Computed values

PET-OMat-S (machine-learned potential) run on GeSc2Te4 [I-4m2], (100) surface, 14.6 Å film finished: surface formation energy = 0.20 J m-2
HSE12s+SOC run on (010) ZnBi₂O₄ surface [No. 12], 6.8-Å-thick slab (remark: doubtful: it includes the strain energy of another functional's geometry) finished: surface formation energy = 0.46 J m-2